{"formula": "zinc blende cadmium telluride", "sg": "F-43m", "case": "F_Te center, charge +1, C2v symmetry, atom: the defect's F, with 2 Cd as neighbours", "xc": "DFT-r2SCAN", "Cd–F–Cd bond angle [°]": 137}
{"formula": "zinc blende gallium(III) arsenide", "case": "Zn_Ga–Va_As pair, charge -1, spin 1/2, about Cs symmetry, nucleus: Ga with 4 As at 2.45 to 2.46 Å, 4.15 Å from the atom with the most spin", "xc": "DD-PBE0 on HSE06 geometries", "remark": "this charge is never the stable one", "Voronoi spin population of the atom [electrons]": 0.025}